DFT results

With r2SCAN, we obtain for MgAu₅ [P6̄2m] a calculated density of 16.02 g/cc, a ⟨d_NN⟩ of 2.888 angstrom, a unit-cell parameter a of 5.044 angstrom, a length of lattice vector c of 4.747 angstrom and an average distance from the Au site to its 12 nearest neighbors of 2.912 angstrom. With HSE06, we obtain for MgPdO₃ [P6₃/mmc] a calculated density of 3.823 g/cc, a ⟨d_NN⟩ of 1.903 angstrom, a unit-cell parameter a of 5.772 angstrom, a length of lattice vector c of 5.381 angstrom and an average distance from the Mg site to its 3 nearest neighbors of 1.885 angstrom.